wurtzite zinc monoxide in P63mc, N_O-F_O pair, Cs geometry, charge q = 0 / PBEsol at r2SCAN's lattice / mean N–Zn distance over 4 neighbors of the defect N atom in a 72-site cell with one k-point: 1.903 Å / mean F–Zn distance over 3 neighbors of the defect F atom in a 72-site cell with one k-point: 2.139 Å